ZrPtGa [P-62c], r2SCAN structure; HSE06 + Boltzmann transport with a constant mean free path (remark: not checked against measurements); transverse orbital magnetoresistance Δρ/ρ (averaged over three axes, with field times mean free path at 100 T nm) 1.7 %; transverse orbital magnetoresistance Δρ/ρ (averaged over three axes, with field times mean free path at 1000 T nm) 57 %; longitudinal orbital magnetoresistance Δρ/ρ (averaged over three axes, with field times mean free path at 100 T nm) 0.58 %; longitudinal orbital magnetoresistance Δρ/ρ (averaged over three axes, with field times mean free path at 1000 T nm) 15 %
ZnO, pair made of a zinc-site vacancy and zinc-site indium, charge -1, atom: O with 3 Zn at 1.88 to 1.89 Å, 2.1 Å from the defect; r²SCAN ΔSCF (remark: such values missed their lab check); core-level O 1s binding-energy shift (relative to the perfect crystal) -1.53 eV; initial-state part of the O 1s shift (relative to the perfect crystal) -1.58 eV; final-state (screening) part of the O 1s shift (relative to the perfect crystal) 0.05 eV